Relaxed structures from a DFT study of Si on Hf's site near the interface of HfO2/SiO2 on Si(001)

They can include metastable forms and reference structures, such as a clean host or a free molecule. Learned potentials proposed many of the starting structures, and made any amorphous part.

A periodic cell (H4Hf32O130Si123), relaxed in r2SCAN:
289
Lattice="10.8885 0 0 0 10.8885 0 1.0762 -0.3654 37.9438" pbc="T T T"
O 2.915 2.693 0.154
Si 2.013 6.95 0.152
O 8.36 8.132 0.167
Si 9.557 9.233 0.223
Si 4.067 3.847 0.313
Si 4.095 9.324 0.317
Si 1.624 1.735 0.444
Si 7.538 1.796 0.534
Si 7.233 6.994 0.464
Si 9.214 3.57 0.592
Si 0.304 8.066 1.462
Si 2.846 -0.004 1.555
Si 8.531 0.002 1.645
Si 5.713 2.76 1.648
Si 3.01 5.456 1.651
Si 5.639 8.193 1.69
Si 8.322 5.38 1.761
Si 0.122 2.761 1.866
Si 4.292 1.337 2.93
Si 1.555 9.479 2.941
Si 9.816 6.77 2.952
Si 7.059 9.569 2.985
Si 6.952 4.096 3.137
Si 1.579 4.161 3.053
Si 4.338 6.796 3.063
Si 9.793 1.273 3.165
Si 5.657 0.008 4.346
Si 2.95 2.713 4.33
Si 8.424 8.152 4.312
Si 8.367 2.691 4.416
Si 0.229 5.479 4.421
Si 2.933 8.171 4.353
Si 0.273 10.796 4.439
Si 5.642 5.456 4.484
Si 1.621 1.343 5.738
Si 4.31 9.523 5.727
Si 6.997 1.347 5.753
Si 4.267 4.058 5.763
Si 9.753 4.072 5.75
Si 1.588 6.832 5.758
Si 7.07 6.821 5.752
Si 9.749 9.475 5.757
Si 2.97 -0.001 7.121
Si 8.38 -0.023 7.081
Si 0.234 2.7 7.097
Si 5.652 2.713 7.109
Si 2.927 5.448 7.103
Si 8.402 5.434 7.125
Si 0.22 8.143 7.135
Si 5.683 8.171 7.104
Si 9.734 1.34 8.448
Si 4.328 1.36 8.495
Si 1.579 4.09 8.461
Si 7.014 4.066 8.47
Si 4.313 6.788 8.461
Si 9.756 6.788 8.506
Si 1.587 9.512 8.47
Si 7.045 9.527 8.475
Si 5.708 0.003 9.842
Si 11.074 -0.04 9.806
Si 8.364 2.688 9.825
Si 2.971 2.764 9.813
Si 5.664 5.427 9.839
Si 2.967 8.159 9.829
Si 11.112 5.42 9.855
Si 8.383 8.159 9.853
Si 1.578 1.361 11.054
Si 9.699 4.065 11.173
Si 1.6 6.799 11.194
Si 7.005 6.798 11.203
Si 4.369 9.514 11.179
Si 9.722 9.516 11.246
Si 7.042 1.338 11.263
Si 4.332 4.085 11.251
Si 2.982 0.066 12.386
Si 11.076 2.636 12.414
Si 5.692 2.708 12.637
Si 8.357 5.446 12.556
Si 2.98 5.494 12.588
Si 5.695 8.158 12.62
Si 11.125 8.152 12.561
Si 8.344 -0.06 12.678
Si 1.542 4.021 13.696
Si 1.684 9.585 13.732
Si 4.294 1.294 13.918
Si 9.8 1.305 13.911
Si 9.748 6.798 13.924
Si 7.029 4.103 14.005
Si 4.269 6.892 14.043
Si 7.018 9.461 14.145
Si 2.635 2.497 15.054
Si 10.952 5.162 15.062
Si 0.571 0.161 15.15
Si 8.74 2.952 15.167
Si 3.294 8.753 15.211
Si 5.109 10.382 15.229
Si 5.868 5.735 15.309
Si 8.254 7.825 15.461
O 1.582 1.367 15.599
O 9.856 4.064 15.668
O 7.072 6.743 15.762
H 0.85 5.787 16.149
O 3.055 3.317 16.396
O 8.171 2.179 16.491
H 5.381 -0.074 16.63
O 11.209 10.225 16.553
O 5.149 5.355 16.723
O 2.506 8.636 16.68
O 8.916 8.076 16.956
Si 1.294 9.34 17.525
Si 2.585 3.364 17.943
O 6.465 3.48 17.939
Si 7.871 2.677 17.999
O 10.033 5.894 17.994
O 1.065 3.964 18.071
Si 5.318 4.603 18.133
Si 9.799 7.486 18.195
O 11.24 8.22 18.213
O 2.659 1.876 18.548
O 9.223 3.452 18.489
O 3.822 4.183 18.633
Si 10.499 4.473 18.643
O 1.963 10.24 18.693
O 7.524 1.426 18.934
O 5.939 5.53 19.31
Si 2.064 0.744 19.516
O 9.042 7.731 19.641
O 0.567 1.253 19.913
O 6.693 10.038 19.986
Si 7.566 0.509 20.248
O 10.715 4.705 20.219
O 9.152 0.2 20.489
Si 6.38 5.154 20.824
O 2.944 0.579 20.857
Si 10.409 0.996 21.092
O 7.825 4.497 21.095
Si 9.227 7.964 21.24
Hf 6.016 8.786 21.326
O 5.294 4.119 21.48
O 6.385 6.628 21.524
O 7.091 1.221 21.61
O 10.393 8.919 21.637
O 3.282 5.718 21.72
Hf 9.71 4.416 21.828
O 10.036 2.377 21.931
O 4.17 8.208 21.917
O 9.344 6.544 22.084
O 7.874 8.536 22.055
O 2.829 3.13 22.196
O 1.585 7.672 22.201
Si 3.904 4.321 22.251
O 11.083 0.26 22.376
Si 3.049 7.15 22.413
O 5.372 10.3 22.534
Hf 3.165 1.018 22.767
O 11.3 4.758 23.139
Hf 0.73 9.216 23.164
Hf 7.59 6.612 23.334
O 2.619 9.96 23.322
Hf 6.564 0.877 23.491
O 4.883 1.974 23.533
O 1.628 1.766 23.806
O 3.865 4.527 23.92
O 8.87 4.826 23.942
O 6.477 5.013 23.897
Hf 10.448 1.501 24.007
O 8.418 1.947 24.045
O 3.394 7.144 24.069
O 5.911 7.611 24.054
Hf 4.487 9.191 24.13
Hf 1.842 3.794 24.203
Hf 10.48 6.01 24.666
O 11.48 7.823 24.69
O 8.786 7.4 24.768
O 6.35 10.15 24.787
O 10.602 10.565 24.793
Hf 7.516 3.594 25.044
Hf 5.039 5.941 25.046
O 3.858 0.332 25.107
O 11 3.03 25.307
O 1.408 5.469 25.426
O 6.527 1.702 25.527
Hf 4.5 2.293 25.715
O 3.636 8.758 25.939
O 2.662 3.062 25.997
O 5.606 4.056 26.013
Hf 2.166 7.297 26.053
O 6.69 6.414 26.416
O 9.876 5.936 26.574
O 3.778 6.009 26.59
Hf 6.843 -0.157 26.674
O 8.52 9.609 26.735
Hf 8.479 7.442 26.776
O 7.983 3.803 26.922
O 1.319 9.125 26.905
Hf 10.516 10.364 26.865
Hf 3.127 10.484 26.922
O 1.478 0.757 26.966
O 9.872 1.386 27.066
Hf 0.934 2.693 27.213
O 4.494 1.221 27.438
O 5.632 9.479 27.511
Hf 6.512 4.999 27.955
O 10.112 7.87 28.017
O 1.962 6.881 28.092
O 7.127 1.201 28.172
O 10.353 3.855 28.199
Hf 8.798 2.463 28.386
O 2.122 3.87 28.521
O 4.856 3.905 28.564
Hf 3.454 5.495 28.631
O 8.146 6.149 28.562
Hf 10.076 5.81 28.785
O 2.969 9.669 28.816
O 5.228 6.599 28.868
O 10.686 10.293 28.898
Hf 0.954 8.519 28.975
Hf 5.459 1.924 29.266
Hf 5.488 8.63 29.32
O 7.248 3.502 29.396
O 11.641 1.893 29.564
O 5.248 -0.084 29.91
O 3.527 1.7 29.964
O 7.305 8.653 29.959
O 11.175 6.93 30.143
O 9.11 1.768 30.258
Hf 2.139 3.039 30.36
O 3.028 5.268 30.592
Hf 3.352 10.527 30.585
Hf 10.731 0.421 30.7
O 9.572 4.642 30.701
O 1.319 9.453 30.836
O 4.257 8.649 30.905
O 9.663 9.049 31.177
O 5.688 2.748 31.273
Hf 7.859 3.317 31.373
Si 8.065 8.854 31.377
O 1.809 1.015 31.75
O 1.081 4.411 31.83
Hf 11.186 7.992 32.049
Si 10.4 4.847 32.08
O 7.166 5.006 32.061
O 7.524 10.19 32.11
O 3.322 3.639 32.214
O 2.262 6.958 32.209
Si 2.527 5.221 32.257
O 7.814 7.565 32.303
O 9.897 0.486 32.513
Si 4.707 2.849 32.573
O 7.667 1.885 32.694
O 10.378 6.295 32.719
O 5.376 6.827 32.843
O 3.171 9.993 32.771
Si 8.339 0.446 32.945
O 4.135 1.36 32.93
Si 6.923 6.348 32.901
Hf 3.838 8.025 32.862
Si 2.686 0.62 33.094
O 9.808 3.69 33.092
O 11.169 8.831 33.848
O 5.34 3.54 33.897
O 2.59 5.286 33.951
O 1.903 0.83 34.447
O 7.39 6.046 34.417
O 8.077 0.134 34.527
Si 9.993 3.502 34.747
O 3.348 7.682 34.742
O 11.522 2.984 35.114
O 8.809 2.541 35.247
Si 2.458 6.403 35.172
O 9.329 7.575 35.291
Si 10.843 8.156 35.28
O 3.442 2.676 35.402
Si 5.067 2.955 35.403
O 9.684 4.957 35.36
O 11.822 6.872 35.425
O 6.153 1.73 35.517
Si 1.938 2.049 35.521
Si 8.586 6.158 35.482
Si 7.746 1.338 35.551
O 2.865 5.816 36.65
O 11.019 9.145 36.584
O 5.42 3.91 36.676
O 7.878 6.056 36.941
O 8.102 0.835 37.035
O 1.84 1.339 36.971
H 5.83 9.552 37.068
H 10.799 3.638 37.223
O 4.125 7.8 37.744

A periodic cell (H4Hf32O130Si123), relaxed in r2SCAN:
289
Lattice="10.8885 0 0 0 10.8885 0 1.0762 -0.3654 37.9438" pbc="T T T"
O 2.876 2.672 0.145
Si 1.979 6.942 0.167
O 8.334 8.114 0.194
Si 4.032 3.821 0.303
Si 9.526 9.214 0.313
Si 4.06 9.318 0.321
Si 1.573 1.726 0.418
Si 7.218 6.954 0.441
Si 7.511 1.784 0.509
Si 9.185 3.559 0.562
Si 2.803 -0.011 1.549
Si 0.278 8.038 1.509
Si 5.683 2.738 1.637
Si 2.98 5.434 1.648
Si 8.482 0 1.668
Si 5.612 8.163 1.665
Si 8.295 5.353 1.76
Si 0.083 2.75 1.853
Si 4.258 1.321 2.924
Si 1.545 4.14 3.048
Si 9.781 6.739 2.971
Si 1.533 9.469 2.955
Si 7.017 9.542 2.984
Si 6.92 4.074 3.132
Si 4.311 6.779 3.055
Si 9.762 1.268 3.17
Si 5.62 -0.013 4.343
Si 2.921 2.699 4.327
Si 8.391 8.135 4.317
Si 8.337 2.679 4.422
Si 0.203 5.454 4.431
Si 2.913 8.155 4.357
Si 0.243 10.787 4.442
Si 5.615 5.44 4.479
Si 1.595 1.331 5.742
Si 4.283 9.507 5.735
Si 6.967 1.327 5.751
Si 4.239 4.044 5.761
Si 9.724 4.054 5.76
Si 1.563 6.816 5.758
Si 7.04 6.804 5.755
Si 9.72 9.461 5.758
Si 2.943 -0.014 7.125
Si 8.353 -0.036 7.083
Si 0.209 2.686 7.104
Si 5.625 2.698 7.108
Si 2.903 5.434 7.105
Si 8.376 5.421 7.13
Si 11.084 8.13 7.135
Si 5.658 8.156 7.109
Si 4.304 1.347 8.497
Si 9.709 1.325 8.452
Si 1.556 4.078 8.466
Si 6.989 4.051 8.471
Si 4.289 6.774 8.466
Si 9.733 6.776 8.51
Si 1.562 9.499 8.473
Si 7.022 9.513 8.48
Si 11.051 -0.053 9.81
Si 5.687 -0.008 9.846
Si 8.342 2.677 9.828
Si 2.949 2.752 9.817
Si 5.643 5.415 9.842
Si 2.945 8.148 9.833
Si 11.091 5.41 9.859
Si 8.363 8.148 9.858
Si 1.557 1.349 11.057
Si 9.679 4.054 11.177
Si 1.58 6.789 11.199
Si 6.985 6.786 11.207
Si 4.348 9.502 11.183
Si 7.022 1.327 11.267
Si 4.312 4.075 11.255
Si 9.703 9.505 11.252
Si 2.963 0.056 12.39
Si 11.057 2.626 12.418
Si 5.675 2.7 12.641
Si 8.34 5.437 12.562
Si 2.963 5.486 12.592
Si 5.678 8.149 12.624
Si 11.108 8.144 12.567
Si 8.327 -0.069 12.684
Si 1.526 4.012 13.698
Si 1.667 9.576 13.74
Si 4.278 1.285 13.919
Si 9.784 1.295 13.918
Si 9.732 6.789 13.93
Si 7.014 4.093 14.012
Si 4.254 6.882 14.049
Si 7.003 9.452 14.15
Si 2.622 2.492 15.056
Si 10.938 5.154 15.065
Si 0.559 0.156 15.16
Si 8.728 2.945 15.174
Si 3.282 8.746 15.214
Si 5.095 10.374 15.231
Si 5.857 5.728 15.313
Si 8.243 7.818 15.47
O 1.568 1.364 15.606
O 9.844 4.057 15.675
O 7.06 6.736 15.771
H 0.841 5.779 16.15
O 3.05 3.314 16.394
O 8.165 2.174 16.502
H 5.364 -0.08 16.633
O 11.203 10.224 16.567
O 5.14 5.349 16.729
O 2.501 8.634 16.688
O 8.907 8.069 16.966
Si 1.291 9.338 17.534
Si 2.585 3.358 17.943
Si 7.87 2.677 18.009
O 6.467 3.484 17.952
O 10.03 5.89 17.995
O 1.064 3.957 18.075
Si 5.314 4.601 18.14
Si 9.798 7.481 18.201
O 11.239 8.215 18.22
O 2.663 1.869 18.542
O 9.224 3.447 18.5
O 3.82 4.176 18.638
Si 10.5 4.471 18.645
O 1.961 10.233 18.706
O 7.522 1.429 18.949
O 5.932 5.534 19.316
Si 2.071 0.743 19.519
O 9.054 7.723 19.656
O 0.576 1.258 19.917
O 6.696 10.043 20.003
O 10.719 4.71 20.221
Si 7.574 0.512 20.261
O 9.161 0.203 20.495
Si 6.38 5.164 20.828
O 2.955 0.587 20.859
Si 10.417 1.002 21.096
O 7.831 4.52 21.102
Si 9.248 7.971 21.251
Hf 6.021 8.795 21.344
O 5.304 4.127 21.494
O 6.386 6.639 21.528
O 7.107 1.223 21.627
O 10.413 8.931 21.644
O 3.295 5.728 21.741
Hf 9.715 4.417 21.828
O 10.043 2.383 21.933
O 4.172 8.22 21.93
O 9.38 6.556 22.11
O 7.888 8.535 22.056
O 2.846 3.136 22.209
O 1.587 7.664 22.241
Si 3.917 4.331 22.271
O 11.097 0.273 22.381
Si 3.06 7.158 22.438
O 5.381 10.312 22.555
Hf 3.195 1.031 22.766
O 11.313 4.747 23.138
Hf 0.75 9.242 23.173
Hf 7.592 6.618 23.331
O 2.639 9.976 23.331
Hf 6.585 0.882 23.51
O 4.907 1.983 23.552
O 1.657 1.764 23.814
O 3.874 4.535 23.94
O 8.88 4.847 23.941
O 6.478 5.021 23.904
Hf 10.468 1.513 24.015
O 8.438 1.964 24.051
O 3.408 7.155 24.093
O 5.919 7.622 24.058
Hf 1.854 3.793 24.224
Hf 4.499 9.205 24.151
Hf 10.508 6.064 24.595
O 8.789 7.441 24.742
O 11.502 7.872 24.72
O 6.388 10.154 24.803
O 10.624 10.571 24.796
Hf 7.531 3.611 25.041
O 3.9 0.324 25.13
Hf 5.049 5.951 25.068
O 11.038 3.007 25.323
O 1.403 5.494 25.415
O 6.555 1.711 25.546
Hf 4.526 2.294 25.744
O 2.688 3.079 26.025
O 5.624 4.065 26.033
O 3.641 8.761 25.959
Hf 2.179 7.299 26.088
O 6.706 6.43 26.407
O 9.871 5.966 26.497
O 3.786 6.025 26.619
Hf 6.866 -0.135 26.691
Hf 8.466 7.467 26.745
O 8.545 9.61 26.759
O 8.007 3.819 26.916
Hf 10.554 10.377 26.86
O 1.52 0.727 26.957
O 1.338 9.101 26.979
Hf 3.193 10.486 26.963
O 9.895 1.368 27.078
Hf 0.989 2.669 27.241
O 4.527 1.232 27.455
O 5.619 9.516 27.512
Hf 6.552 4.984 27.98
O 10.385 3.825 28.101
O 1.964 6.87 28.145
O 10.148 7.826 28.074
O 7.159 1.209 28.201
Hf 8.793 2.473 28.39
O 8.168 6.169 28.5
O 2.143 3.923 28.577
O 4.888 3.925 28.597
Hf 10.08 5.758 28.609
Hf 3.512 5.521 28.683
O 5.284 6.631 28.863
O 2.998 9.662 28.855
O 10.715 10.273 28.906
Hf 0.958 8.5 29.002
Hf 5.542 8.653 29.323
Hf 5.521 1.975 29.352
O 7.33 3.534 29.436
O 11.715 1.891 29.487
O 5.298 -0.065 29.929
O 3.544 1.7 29.949
O 7.392 8.682 29.861
O 9.237 1.794 30.237
O 11.201 6.646 30.221
Hf 2.16 3.03 30.374
O 9.617 4.747 30.524
Hf 3.418 10.544 30.6
Hf 10.777 0.454 30.656
O 3.207 5.37 30.664
O 1.343 9.443 30.835
O 4.353 8.684 30.943
O 9.733 8.896 31.147
O 5.63 2.734 31.266
Si 8.126 8.736 31.311
Si 10.702 5.528 31.415
Hf 8.189 3.323 31.541
O 1.79 1.027 31.73
O 1.116 4.57 31.731
O 7.145 4.876 32.095
O 7.794 7.398 32.116
O 7.577 10.01 32.14
O 3.264 3.613 32.231
O 2.274 7.038 32.242
Si 2.591 5.259 32.263
Hf 11.292 8.224 32.265
O 9.903 0.361 32.45
O 7.636 1.733 32.552
Si 4.682 2.833 32.56
O 10.42 6.477 32.655
O 5.372 6.753 32.821
O 3.105 9.969 32.766
Si 8.344 0.339 32.912
O 4.105 1.329 32.902
O 9.707 3.551 32.947
Si 6.918 6.256 32.859
Hf 3.907 8.028 32.877
Si 2.653 0.61 33.088
O 5.305 3.513 33.891
O 2.657 5.33 33.943
O 11.136 9.024 34.01
O 1.87 0.804 34.438
O 7.393 6.104 34.392
O 8.084 0.118 34.507
Si 9.942 3.475 34.553
O 3.413 7.711 34.764
O 11.475 2.963 35.027
O 8.764 2.555 35.213
O 9.694 4.944 35.202
Si 2.497 6.44 35.17
O 9.352 7.57 35.319
O 3.403 2.652 35.381
Si 5.032 2.918 35.392
Si 8.617 6.131 35.433
O 11.858 6.937 35.358
Si 10.84 8.193 35.374
Si 7.736 1.337 35.517
O 6.129 1.697 35.491
Si 1.878 2.052 35.485
O 5.386 3.875 36.666
O 2.835 5.83 36.651
O 11.028 9.139 36.69
O 1.784 1.357 36.949
O 7.936 5.992 36.909
O 8.089 0.826 37.007
H 5.784 9.546 37.065
H 10.753 3.633 37.186
O 4.08 7.798 37.76

A periodic cell (H4Hf32O130Si123), relaxed in HSE06:
289
Lattice="10.8885 0 0 0 10.8885 0 1.0762 -0.3654 37.9438" pbc="T T T"
O 2.906 2.657 0.196
Si 2.003 6.93 0.171
O 8.351 8.104 0.21
Si 9.546 9.202 0.248
Si 4.054 3.812 0.343
Si 4.083 9.3 0.348
Si 1.618 1.7 0.473
Si 7.224 6.968 0.495
Si 7.524 1.769 0.57
Si 9.196 3.536 0.635
Si 0.295 8.039 1.485
Si 2.837 10.857 1.588
Si 5.699 2.732 1.68
Si 2.995 5.429 1.667
Si 5.626 8.165 1.715
Si 8.519 10.859 1.667
Si 8.309 5.353 1.792
Si 0.112 2.728 1.89
Si 4.28 1.309 2.956
Si 9.807 6.743 2.972
Si 1.541 9.45 2.964
Si 7.048 9.54 3.006
Si 1.567 4.134 3.069
Si 4.325 6.765 3.082
Si 9.781 1.24 3.185
Si 6.937 4.07 3.162
Si 2.937 2.688 4.346
Si 8.413 8.124 4.328
Si 5.647 -0.021 4.363
Si 8.356 2.662 4.429
Si 0.218 5.451 4.437
Si 2.922 8.142 4.369
Si 5.627 5.429 4.503
Si 0.261 10.767 4.458
Si 4.298 9.496 5.739
Si 1.609 1.317 5.75
Si 6.986 1.32 5.765
Si 4.253 4.031 5.778
Si 9.741 4.044 5.76
Si 1.576 6.804 5.769
Si 7.058 6.795 5.764
Si 9.736 9.447 5.771
Si 2.958 -0.027 7.129
Si 8.368 -0.049 7.089
Si 0.222 2.674 7.105
Si 5.64 2.686 7.117
Si 2.914 5.422 7.112
Si 8.39 5.406 7.132
Si 0.208 8.115 7.144
Si 5.671 8.144 7.112
Si 4.316 1.333 8.5
Si 9.722 1.314 8.452
Si 7.003 4.039 8.473
Si 1.566 4.064 8.465
Si 4.301 6.762 8.465
Si 9.745 6.761 8.511
Si 1.576 9.486 8.473
Si 7.033 9.502 8.479
Si 11.062 -0.066 9.804
Si 5.697 -0.023 9.843
Si 2.958 2.739 9.812
Si 8.352 2.662 9.825
Si 5.652 5.401 9.836
Si 2.956 8.135 9.829
Si 11.101 5.394 9.856
Si 8.371 8.133 9.852
Si 1.565 1.335 11.048
Si 9.688 4.04 11.169
Si 4.319 4.061 11.246
Si 1.589 6.775 11.189
Si 6.991 6.773 11.196
Si 4.359 9.488 11.176
Si 9.711 9.491 11.24
Si 7.03 1.313 11.26
Si 2.972 0.042 12.376
Si 11.063 2.61 12.405
Si 8.344 5.423 12.545
Si 5.679 2.685 12.628
Si 2.971 5.473 12.58
Si 5.685 8.132 12.612
Si 11.113 8.127 12.551
Si 8.333 -0.086 12.668
Si 1.532 3.998 13.679
Si 1.674 9.56 13.716
Si 4.282 1.27 13.905
Si 9.786 1.279 13.899
Si 9.733 6.775 13.909
Si 7.016 4.082 13.99
Si 4.261 6.87 14.035
Si 7.009 9.432 14.131
Si 2.622 2.475 15.038
Si 10.934 5.135 15.038
Si 0.562 0.139 15.13
Si 8.723 2.927 15.151
Si 3.287 8.734 15.191
Si 5.101 10.356 15.204
Si 5.863 5.713 15.298
Si 8.245 7.802 15.45
O 1.568 1.346 15.568
O 9.838 4.04 15.634
O 7.063 6.722 15.744
H 0.824 5.754 16.133
O 3.031 3.289 16.384
O 8.157 2.165 16.479
O 11.21 10.209 16.535
H 5.375 -0.106 16.606
O 5.154 5.329 16.713
O 2.506 8.628 16.663
O 8.909 8.051 16.944
Si 1.294 9.329 17.507
Si 2.57 3.348 17.931
O 6.458 3.457 17.937
Si 7.866 2.662 17.988
O 10.036 5.886 17.996
O 1.058 3.96 18.067
Si 5.312 4.578 18.123
Si 9.799 7.476 18.185
O 11.238 8.21 18.191
O 2.631 1.866 18.545
O 9.214 3.446 18.463
O 3.815 4.159 18.611
Si 10.49 4.461 18.637
O 1.958 10.227 18.677
O 7.531 1.415 18.933
O 5.925 5.501 19.307
Si 2.047 0.726 19.507
O 9.054 7.729 19.634
O 11.436 1.215 19.912
O 6.675 10.032 19.979
Si 7.55 0.498 20.246
O 10.69 4.673 20.214
O 9.131 0.184 20.5
O 2.926 0.572 20.847
Si 6.36 5.138 20.824
Si 10.392 0.974 21.094
O 7.801 4.485 21.108
Si 9.216 7.945 21.235
Hf 6 8.771 21.311
O 5.27 4.114 21.484
O 6.362 6.613 21.518
O 7.069 1.204 21.606
O 3.262 5.715 21.729
O 10.371 8.894 21.668
Hf 9.691 4.4 21.828
O 10.024 2.356 21.93
O 4.164 8.198 21.921
O 7.856 8.506 22.036
O 9.323 6.522 22.072
O 2.815 3.128 22.205
O 1.583 7.675 22.205
Si 3.886 4.32 22.256
O 11.063 0.242 22.379
Si 3.041 7.148 22.42
O 5.381 10.269 22.541
Hf 3.139 1.014 22.756
O 11.271 4.735 23.148
Hf 0.722 9.206 23.173
Hf 7.572 6.597 23.328
O 2.615 9.958 23.323
Hf 6.549 0.863 23.49
O 4.856 1.941 23.537
O 1.607 1.762 23.793
O 3.85 4.524 23.921
O 8.85 4.815 23.941
O 6.463 5.003 23.905
Hf 10.434 1.495 24.001
O 8.4 1.94 24.047
O 3.385 7.141 24.074
O 5.899 7.593 24.064
Hf 4.479 9.182 24.138
Hf 1.829 3.785 24.21
Hf 10.461 5.995 24.67
O 11.467 7.809 24.694
O 8.77 7.373 24.768
O 6.332 10.146 24.798
O 10.592 10.569 24.801
O 3.842 0.315 25.128
Hf 7.497 3.585 25.053
Hf 5.029 5.924 25.055
O 10.991 3.012 25.312
O 1.392 5.46 25.422
O 6.51 1.692 25.521
Hf 4.485 2.264 25.721
O 3.617 8.75 25.946
O 2.648 3.041 25.994
O 5.588 4.039 26.013
Hf 2.154 7.283 26.059
O 6.68 6.389 26.426
O 9.86 5.923 26.578
O 3.761 5.999 26.595
Hf 6.832 -0.175 26.684
O 8.516 9.597 26.735
Hf 8.467 7.423 26.779
O 7.958 3.783 26.935
O 1.299 9.111 26.914
Hf 10.508 10.365 26.872
Hf 3.1 10.467 26.934
O 1.46 0.744 26.977
O 9.866 1.383 27.09
Hf 0.916 2.68 27.221
O 4.488 1.193 27.445
O 5.666 9.433 27.532
Hf 6.499 4.983 27.965
O 10.096 7.84 28.027
O 1.949 6.866 28.096
O 7.113 1.189 28.176
O 10.338 3.845 28.213
Hf 8.78 2.455 28.401
O 2.112 3.845 28.528
O 4.845 3.887 28.573
Hf 3.438 5.475 28.634
O 8.131 6.135 28.564
Hf 10.059 5.8 28.796
O 2.949 9.654 28.824
O 5.206 6.577 28.881
O 10.672 10.271 28.906
Hf 0.938 8.502 28.982
Hf 5.441 1.9 29.278
Hf 5.485 8.61 29.345
O 7.232 3.486 29.415
O 11.632 1.88 29.591
O 5.228 -0.11 29.913
O 3.517 1.678 29.979
O 7.284 8.62 30.019
O 11.159 6.917 30.151
O 9.092 1.749 30.265
Hf 2.135 3.026 30.374
O 3 5.231 30.593
Hf 3.333 10.503 30.599
Hf 10.713 0.408 30.703
O 9.563 4.609 30.738
O 1.305 9.432 30.843
O 4.238 8.633 30.918
O 9.652 9.024 31.203
O 5.68 2.722 31.297
Hf 7.841 3.302 31.391
Si 8.059 8.831 31.423
O 1.807 0.987 31.763
O 1.078 4.383 31.847
Si 10.4 4.817 32.109
O 7.162 4.991 32.095
Hf 11.178 7.968 32.063
O 3.325 3.63 32.224
O 2.269 6.933 32.217
O 7.523 10.167 32.152
Si 2.518 5.202 32.267
O 7.825 7.545 32.354
O 9.893 0.466 32.519
Si 4.697 2.827 32.594
O 7.676 1.868 32.709
O 10.387 6.269 32.73
O 3.168 9.975 32.785
O 4.118 1.344 32.948
Si 6.926 6.331 32.938
O 5.387 6.828 32.87
Hf 3.839 8.008 32.879
Si 8.343 0.431 32.968
Si 2.676 0.599 33.11
O 9.83 3.672 33.139
O 5.325 3.505 33.924
O 11.156 8.797 33.868
O 2.585 5.271 33.96
O 1.894 0.812 34.46
O 7.387 6.02 34.453
O 8.09 0.124 34.551
Si 10.002 3.481 34.789
O 3.342 7.661 34.752
O 11.525 2.956 35.167
Si 2.454 6.383 35.184
O 8.816 2.519 35.278
O 9.326 7.543 35.324
Si 10.837 8.126 35.301
O 3.443 2.631 35.435
Si 5.064 2.917 35.43
O 9.679 4.931 35.403
O 11.82 6.848 35.439
O 6.161 1.705 35.535
Si 8.582 6.131 35.518
Si 7.753 1.32 35.578
Si 1.938 2.011 35.552
O 11.009 9.107 36.611
O 5.41 3.865 36.707
O 2.859 5.808 36.666
O 1.847 1.292 36.995
O 7.871 6.033 36.974
O 8.098 0.823 37.065
H 5.812 9.532 37.099
H 10.77 3.597 37.261
O 4.111 7.782 37.779
